Simulation summary

Q: What does DFT-r2SCAN give for a La-for-C substitution in 4H-SiC (#186) (4H polytype, hexagonal (h) C site, charge +3, La relaxed off the site)?
A: The on-site IFC of La (softest axis) is 8.9 eV/Å², the middle eigenvalue of the on-site force-constant matrix of La is 22.1 eV/Å² and the on-site IFC of La (stiffest axis) is 30.7 eV/Å².